Calculated properties

Within DFT-r2SCAN, orthorhombic TaTi3Si4 (Pmmm) is found to have an electronic density of states near the Fermi level (within about 0.4 eV) of 0.546 states/eV per atom.